Calculated properties

Ga2 Ge1 Hg1 P4 in I4̄ by r2SCAN -> formation energy -0.24 eV/atom
NaCdCl3 in R-3m by HSE06+D3 -> formation energy -1.54 eV/atom
UNi2Ge2 in I4/mmm by r2SCAN -> formation energy -0.52 eV/atom
Li2Cu2In in P41212 by r2SCAN -> formation energy -0.06 eV/atom